Calculated properties

We ran PBEsol (partly with r²SCAN force constants) + T-matrix and Boltzmann transport on Al replacing Ga in monoclinic gallia (neutral defect on the tetrahedral Ga site, concentration 1 × 10²⁰ cm⁻³) (remark: the same calculation in r2SCAN missed its lab check; the longest shear waves are probably too slow) and found that its average rate of phonon scattering by defects at 1 THz from bond-stiffness changes alone is 0.010 ns⁻¹.
When Fe replacing Si in beta-carborundum (neutral charge state, defect density 1×10²⁰ cm⁻³) is calculated with r²SCAN + T-matrix and Boltzmann transport (remark: this method missed its lab check), the average rate of phonon scattering by defects at 2 THz from bond-stiffness changes alone is 0.032 ns⁻¹, the average rate of phonon scattering by defects at 3 THz from bond-stiffness changes alone is 0.17 ns⁻¹, the average rate of phonon scattering by defects at 4 THz from bond-stiffness changes alone is 0.58 ns⁻¹, the average rate of phonon scattering by defects at 6 THz from bond-stiffness changes alone is 3.1 ns⁻¹, the average rate of phonon scattering by defects at 8 THz from bond-stiffness changes alone is 16 ns⁻¹ and the average rate of phonon scattering by defects at 12 THz from bond-stiffness changes alone is 29 ns⁻¹.